1. amorphous InGaZnO4, O atom (of a hydroxyl; neighbours Zn at 1.94 Å (which has 4 O), In at 2.09 Å (5 O); H at 0.972 Å; 0.97 Å from the defect) at interstitial H (charge +1; as a hydroxyl; nearest metals In at 2.6 Å, Ga at 2.7 Å, Zn at 2.7 Å, Zn at 2.8 Å and Ga at 3.0 Å): r2SCAN (remark: such values missed their lab check; a learned potential made the glass) C_Q (e²qQ/h) of ¹⁷O -6.31 MHz, asymmetry η_Q of the quadrupole coupling tensor 0.68